DFT results

1. trigonal Cu$_{3}$Ag$_{5}$Co$_{4}$ [#156], Fe$_{Co}$ center (next to 9 Co and 3 Cu), dopant: Fe, 25%: HSE06 D(E) averaged from about 0.4 eV below to about 0.4 eV above E$_{F}$ 0.322 states/eV per atom, DOS spin polarization near E$_{F}$ -29.41 %, total spin magnetic moment of the cell 9.286 μ_B, maximum spin magnetic moment on a single atom 3.355 μ_B
2. tetragonal AlMnAg$_{2}$S$_{4}$ [#82], neutral Vac$_{Ag}$ center (site 2 of 2), 32-atom supercell, referenced to the pure elements: PBEsol defect formation energy 0.85 eV
3. cubic InMnV$_{6}$ [#200], Zn$_{Mn}$ center, 1/4 substitution: HSE06 D(E) averaged from about 0.4 eV below to about 0.4 eV above E$_{F}$ 0.688 states/eV per atom
4. orthorhombic Ga$_{3}$IrScY$_{2}$Ge$_{2}$ [#38]: PBEsol Debye temperature (elastic) 373.4 K